DFT results

low-density amorphous InGaZnO4 (5.53 g/cm³), O atom (bonded to 3 In and 1 Zn; to 3 In without the defect; 3.01 Å from the defect) at interstitial H (charge -1; as H on metal; nearest metals Zn at 1.7 Å, In at 1.9 Å, Ga at 3.1 Å, Ga at 3.4 Å and Zn at 3.4 Å) by HSE06 on r2SCAN geometries (remark: such values missed their lab check; a learned potential made the glass; usually not the lowest form at this charge; the sign means little, as η is near 1) => NQCC C_Q for ¹⁷O 1.33 MHz